Simulation summary

According to r2SCAN+rVV10, a shorted capacitor of wurtzite Al0.67Sc0.33N (0001) between Ti-ended TiN(111) electrodes (10 cation planes thick, ordered alloy with zigzag chains of the rarer cation, rock-salt TiN strained to fit the film, abrupt single-domain model, at the interface that the polarization points away from) (remark: not checked against measurements; the electrode is strained by up to 5.6%) has a surface density of contacts between the film's N and the electrode's Ti of 25.3 per nm², a minimum distance between N in the film and Ti in the electrode of 2.22 Å, a mean contact distance d(N_film–Ti_electrode) of 2.30 Å, a surface density of contacts between the film's Al and the electrode's Ti of 14.5 per nm², a minimum distance between Al in the film and Ti in the electrode of 2.63 Å and a mean contact distance d(Al_film–Ti_electrode) of 2.87 Å.